tetragonal Cu3PdPt2 [P4/mmm], neutral V_Cu (next to 4 Cu, 4 Pd and 4 Pt), simulation box of 54 atoms by DFT (r2SCAN) -> near-Fermi-level density of states (DOS, window half-width ≈ 0.4 eV) 0.995 states/eV per atom
monoclinic Zr3ScY2N6 [C2/m] by DFT-PBEsol -> near-Fermi-level density of states (DOS, window half-width ≈ 0.4 eV) 0.248 states/eV per atom, arithmetic mean of the Voigt and Reuss shear moduli 159.9 GPa, E_Hill 387.7 GPa, ν_VRH 0.212, polycrystalline longitudinal sound velocity 8.225 km/s, vt (polycrystal) 4.972 km/s